First-principles data

CaZnSb2 in I4/mmm | HSE06 | calculated band gap 0.00 eV
Mo3Ag in Pm-3n | M06-SX | calculated band gap 0.00 eV
orthorhombic intermetallic Ca8Mg5Zn in Cmmm, at 1 GPa | SG4 | calculated band gap 0.00 eV
triclinic hafnium zirconium selenide Hf5ZrSe8 in P1, +1% uniaxial strain along [001] | HSE06 | calculated band gap 0.00 eV
orthorhombic Al2GaInN3P in Imm2 | HSE06 | calculated band gap 0.45 eV
Pt2AgIn4 in R-3m, on the lattice of Ni2AgIn4 | HSE06 | calculated band gap 0.00 eV
hexagonal lanthanum yttrium oxide LaYO3 in P-6m2 | r²SCAN | calculated band gap 2.24 eV
orthorhombic intermetallic Mg2Cd3AuCu2 in C222 | HSE06 | calculated band gap 0.00 eV